First-principles data

cubic Pb₂La₂O₇ (111) [Fd3̄m]
functional: DFT (r2SCAN)
remark: may be polar
specific surface energy: 1.15 J m-2

monoclinic SrZrGe₂O₇ [C2]
functional: hybrid DFT (HSE06)
formation energy per atom: -2.54 eV per atom

MnNi4Zn3 [P4/mmm]
functional: DFT (r2SCAN)
total magnetic moment per atom: 0.59 Bohr magnetons per atom

Fe3Co3Si2 [R3m], neutral Fe vacancy, Fe-rich
functional: DFT (r2SCAN)
E_form: 0.97 eV

Heusler Ni₂TiGa (111) [Fm3̄m], NSP calculation
functional: DFT (r2SCAN)
specific surface energy: 2.17 J m-2

BiGaS3 [Ama2]
functional: HSE06+D3
formation energy per atom: -0.56 eV per atom

orthorhombic BaCa₂Pd [Cmcm]
functional: r²SCAN+rVV10
density: 3.80 g cm⁻³
signed distance to the hull of all other phases (positive above): 35 meV per atom
atomisation energy per atom: 3.13 eV per atom
electronic density of states at the Fermi level N(EF): 0.49 per eV per atom

monoclinic AgSb₂Te₃Cl (210) [P2₁/m]
functional: the study of adsorption in HSE06+D4 (starting from r²SCAN+rVV10's structures)
energy of adsorption of CO from the D4-corrected HSE06 hybrid functional: -0.23 eV

Mg3TeO6 [R-3]
functional: G₀W₀@r²SCAN
theoretical difference between the direct and fundamental G0W0 band gaps without excitonic effects: 0.24 eV

monoclinic LaY₇Ni₄F₃₂ [Cm]
functional: r²SCAN+U
formation energy per atom: -3.85 eV per atom

rhombohedral BiScO₃ [R3c]
functional: hybrid DFT (HSE06)
theoretical minimum direct energy gap: 4.28 eV

KBaBiWO6 [F-43m]
functional: DD-r²SCANH with spin-orbit coupling
theoretical band gap: 3.03 eV